[RPBE] orthorhombic Au4BiIn7 in Amm2, biaxially strained by +2.4% in the (100) plane, cell otherwise fixed (remark: doubtful): strain energy per atom = 9.943 meV atom⁻¹
[PET-MAD-S 1.6+D3(BJ) (machine-learned potential)] monoclinic ordered Si0.5Ge2.5N4 in Pm, (001) in-plane biaxial strain of +1.5%: strain energy per atom = 6.110 meV atom⁻¹, average in-plane normal stress (+ tensile, − compressive) = 5.443 GPa